Simulation summary

With DFT-r2SCAN, we obtain for SnSi$_{6}$C (Pm) (-0.75% biaxial strain in the (100) plane) a longest distance from Sn to its first shell of neighbours of 2.599 Å and a strain normal to the (100) plane of 0.217 %.

Calculations on SnGeSTe (Pm) (-1% biaxial strain in the (100) plane) with DFT-PBEsol yield a longest distance from Sn to its first shell of neighbours of 3.095 Å and a strain normal to the (100) plane of 0.815 %.

Calculations on TiZrSnS$_{6}$ (Cm) (+0.8% biaxial strain in the (001) plane) with r²SCAN+D3(BJ) yield a longest distance from Sn to its first shell of neighbours of 2.642 Å and a strain normal to the (001) plane of -0.504 %.

With DFT-r2SCAN, we obtain for α-SnS (Pnma) (at 4.5 GPa) a longest distance from Sn to its first shell of neighbours of 2.635 Å and a change in volume of -11.46 %.

With DFT-r2SCAN, we obtain for η-AuSn4 (Ccce) (-0.8% biaxial strain in the (010) plane) a longest distance from Sn to its first shell of neighbours of 3.062 Å and a strain normal to the (010) plane of 0.816 %.

With DFT-HSE06, we obtain for MgSnO$_{3}$ (P2$_{1}$/m) (-1.6% uniaxial strain along [010]) a longest distance from Sn to its first shell of neighbours of 2.153 Å and a mean transverse strain of 0.433 %.

Calculations on Sr$_{2}$PbSnO$_{6}$ (P2$_{1}$/c) (at 12 GPa) with DFT-HSE06 yield a longest distance from Sn to its first shell of neighbours of 2.028 Å and a change in volume of -6.780 %.

With DFT-r2SCAN, we obtain for SnSi$_{2}$ (Imma) (at 0.5 GPa) a longest distance from Sn to its first shell of neighbours of 2.749 Å and a change in volume of -0.687 %.

With r²SCAN+rVV10, we obtain for SnTiO$_{3}$ (P2$_{1}$/m) (-2.4% biaxial strain in the (010) plane) a longest distance from Sn to its first shell of neighbours of 2.258 Å and a strain normal to the (010) plane of 1.189 %.

With DFT-PBEsol, we obtain for monoclinic Cu$_{2}$SnS$_{3}$ (at 9 GPa) a longest distance from Sn to its first shell of neighbours of 2.452 Å and a change in volume of -8.799 %.

Calculations on SnTe (Pnma) (at 4 GPa) with r²SCAN+rVV10 yield a longest distance from Sn to its first shell of neighbours of 2.983 Å and a change in volume of -11.06 %.

With rVV10, we obtain for SnPb$_{3}$F$_{4}$Br$_{4}$ (Cm) (+0.8% uniaxial strain along [010]) a longest distance from Sn to its first shell of neighbours of 2.353 Å and a mean transverse strain of -0.282 %.